Computed values

## free-standing (100) slab of polar orthorhombic (Pca21) ZrO2 with 6 cation layers, polar axis c, 1×2 cell, bare, doped with 2 Y for Zr and 1 O vacancy per 51 Å² cell, dopants in the second cation layer
PBEsol on r2SCAN+rVV10 geometries results
remark: the same calculation in r2SCAN+rVV10 missed its lab check; the doped film is only metastable; the doped film is only metastable with the dopants in the middle
segregation energy relative to the middle of the film (negative = favorable): -0.123 eV per Y

## free-standing (101) slab of tetragonal (P42/nmc) HfO2 with 6 cation layers, indexed on a 3.6 × 3.6 × 5.2 Å cell, 1×2 cell, bare, doped with 2 Y for Hf and 1 O vacancy per 89 Å² cell, dopants in the second cation layer
PBEsol on r2SCAN+rVV10 geometries results
remark: the same calculation in r2SCAN+rVV10 missed its lab check; the doped film is only metastable; the doped film is only metastable with the dopants in the middle
segregation energy relative to the middle of the film (negative = favorable): -0.530 eV per Y

## free-standing (101) slab of tetragonal (P42/nmc) Hf0.5Zr0.5O2 with 6 cation layers, indexed on a 3.6 × 3.6 × 5.2 Å cell, Hf and Zr in alternate planes, bare, doped with 2 Y for Hf and 1 O vacancy per 45 Å² cell, dopants in the outermost cation layer
one-shot HSE06 on r2SCAN+rVV10 orbitals and geometries results
remark: the same calculation in r2SCAN+rVV10 missed its lab check; the doped film is only metastable; the doped film is only metastable with the dopants in the middle
segregation energy relative to the middle of the film (negative = favorable): -0.640 eV per Y

## unsupported 7-cation-layer slab model of the (0001) surface of α-Al2O3 (corundum, R-3c), indexed on a 4.8 × 4.8 × 13.0 Å cell, 2×2 cell, bare, doped with 1 Y for Al per 78 Å² cell, dopants in the second cation layer
LDA on r2SCAN+rVV10 geometries results
remark: the same calculation in r2SCAN+rVV10 missed its lab check
segregation energy relative to the middle of the film (negative = favorable): -0.055 eV per Y